DFT results

When the defect pair of titanium and off-center fluorine, each replacing one molybdenum atom, in Mo (Im-3m) (108-site supercell, 2.07 Å apart, on lattice sites 2.73 Å apart, sharing 1 host neighbour, F beside 3 Mo) is calculated with RPBE on rescaled r2SCAN geometries (remark: the same calculation in r2SCAN missed its lab check on indium's pairs in Cu and Ag; may include binding to the vacancy beside F), the pair binding energy (positive when binding is favorable) is 0.369 eV.

We ran PBEsol on rescaled r2SCAN geometries on the defect pair of silicon and off-center fluorine, each replacing one ruthenium atom, in Ru (P6<sub>3</sub>/mmc) (96-site supercell, 3.64 Å apart, on lattice sites 4.27 Å apart, sharing 3 host neighbours, F beside 3 Ru) (remark: the same calculation in r2SCAN missed its lab check on indium's pairs in Cu and Ag; may include binding to the vacancy beside F; the interaction reaches far, so further shells and periodic images may matter) and found that its pair binding energy (positive when binding is favorable) is -0.135 eV.

We ran RPBE on rescaled r2SCAN geometries on the Co-F complex formed by replacing two Cu atoms with one Co and one F in Cu (Fm-3m) (108-site supercell) (remark: the same calculation in r2SCAN missed its lab check on indium's pairs in Cu and Ag) and found that its maximum binding energy among the configurations examined (attraction positive) is 0.017 eV.

We ran rev-vdW-DF2 on r2SCAN+rVV10 geometries on single Rh atom on freestanding pristine monolayer PtSe<sub>2</sub> in the 1T phase (remark: the same calculation in r2SCAN+rVV10 missed its lab check; may not be converged; at its deepest site the atom has taken the place of one Pt, which it pushed off) and found that its E<sub>bind</sub> at the most favourable binding site, free-atom reference, positive when bound is 3.73 eV.

When one H atom on free-standing monolayer h-BN with a four-atom hole (one N and its three neighbours) whose 6 rim atoms each carry one H is calculated with HSE06-D3(BJ) on r2SCAN+rVV10 geometries (remark: barely checked against measurements), the E<sub>ads</sub> at the preferred site (vs. isolated atom, > 0 if bound) is 0.03 eV, the energy relative to ½ H<sub>2</sub>, at its deepest site is 2.23 eV and the energy of the most stable site referenced to the pristine-sheet adatom is 0.00 eV.

We ran rev-vdW-DF2 on r2SCAN+rVV10 geometries on one Cs atom on a free-standing 1H-MoSe<sub>2</sub> sheet with an O impurity on one Se site of the upper surface (remark: the same calculation in r2SCAN+rVV10 missed its lab check) and found that its E<sub>bind</sub> at the most favourable binding site, free-atom reference, positive when bound is 2.13 eV, its transition-state energy relative to the isolated atom, for passage through the sheet is 7.79 eV, its most favourable site energy, adatom on the perfect sheet taken as zero is -0.66 eV and its saddle-point energy for permeation through the sheet, relative to an adatom on the pristine sheet is 9.26 eV.

We ran RPBE on r2SCAN+rVV10 geometries on one Pb atom on suspended single-layer h-BN with a 21.8° tilt GB made of 5-7 rings, N-N bonded (remark: the same calculation in r2SCAN+rVV10 missed its lab check) and found that its E<sub>bind</sub> at the most favourable binding site, free-atom reference, positive when bound is 1.08 eV, its transition-state energy relative to the isolated atom, for passage through the sheet is 3.98 eV, its most favourable site energy, adatom on the perfect sheet taken as zero is -1.06 eV and its saddle-point energy for permeation through the sheet, relative to an adatom on the pristine sheet is 3.99 eV.

When the C-C pair (C off-centre on a vacant Ni site) in NiSi (Pnma) (MnP type structure, 96-site supercell, 1.56 Å apart, on lattice sites 2.65 Å apart, sharing no host neighbours, one C beside 3 Si, one C beside 3 Si and 1 Ni) is calculated with RPBE on rescaled r2SCAN geometries (remark: not checked against measurements; may include binding to the vacancy beside C; the interaction reaches far, so further shells and periodic images may matter), the pair binding energy (positive when binding is favorable) is 1.236 eV.